Calculated properties

- amorphous Zn54Ga21W20Sn5 oxide: DFT-r2SCAN (remark: a learned potential made the glass) static relative permittivity 12.1
- a-(Al₂O₃)₀.₂₈₂(SiO₂)₀.₅(GeO₂)₀.₂₁₈: DFT-r2SCAN (remark: a learned potential made the glass) static relative permittivity 6.28
- amorphous Hf83W17 oxide: DFT-r2SCAN (remark: a learned potential made the glass) static relative permittivity 16.4
- a-Ge₂₅Sb₂₀Te₁₆Se₃₉ (at.%): DFT-r2SCAN (remark: a learned potential made the glass) static relative permittivity 25.5
- a-N₃₇Si₃₆H₂₇ (2.754 g/cm3): DFT-r2SCAN (remark: a learned potential made the glass) static relative permittivity 9.04
- a-Si₀.₃₅B₀.₃₄Al₀.₃₁O₁.₂₁₈N₀.₃₀₅: DFT-r2SCAN (remark: a learned potential made the glass) static relative permittivity 5.38
- amorphous B62Al30Zn8 oxide: DFT-r2SCAN (remark: a learned potential made the glass) static relative permittivity 5.16